Simulation summary

Within GGA-PBE, Si3GeAs4SeO [P1] is found to have an effective mass of electrons of 0.47 m₀.
Within GGA-PBEsol, GeHf3O8 [P-4m2] is found to have a formation energy of -2.91 eV/atom.
Within WC, MnSbSe2I [C2/m] (no spin) is found to have a computed band gap of 0.00 eV.
Sr2HfNbO6 [Pmmm] was studied in GGA-PBEsol, where its formation energy equals -3.20 eV/atom.
Within HSE06@PBE, yttrium orthoaluminate (YAlO3) [R-3c] (+1.5% biaxial strain parallel to (0001)) is found to have a computed lowest direct bandgap of 6.772 eV.
Pb3SnS4 [P4/mmm] (+0.8% biaxial strain in the (110) plane) was studied in GGA-PBEsol, where its V/N equals 25.6 Å³/atom.
Within HSE, RbAlPBr [Cc] (+1% biaxial strain in the (100) plane) is found to have a computed lowest direct bandgap of 2.867 eV.
orthorhombic germanium monosulfide [Pnma] (+1.2% biaxial strain parallel to (100)) was studied in revPBE (remark: doubtful), where its effective mass of electrons equals 0.28 m₀.